Simulation summary

cubic Zn3CoSr (space group Pm-3m) | DFT (r2SCAN) | compression modulus: 65 GPa
zircon ThGeO4 | DFT (r2SCAN) | compression modulus: 169 GPa; vs lab value: bulk modulus = 186 GPa (zircon)